Computed values

| compound | system | functional | remark | ε(+1/0) above the β-Ga2O3 valence band maximum [eV] |
|---|---|---|---|---|
| interstitial H near the interface of amorphous Al2O3 on β-Ga2O3(-201) | depth of 5.3 Å in amorphous Al2O3 from interface 1, 1 O neighbor(s) in charge state +1, 2 Al neighbor(s) in charge state -1 | HISS | one site in one model; one charge is only metastable; the same calculation in HSE06 missed its lab check | 7.28 |